DFT results

Within r²SCAN, Cs1 K1 O1 in C2/m (remark: doubtful: it relaxed to a cell whose proportions differ from the given one's by over 8%) is found to have a lowest optical phonon at the zone centre (negative if imaginary) of 51.53 cm⁻¹.
Within rVV10, Cl6 Li2 Te1 in P-31m is found to have a lowest optical phonon at the zone centre (negative if imaginary) of 79.77 cm⁻¹.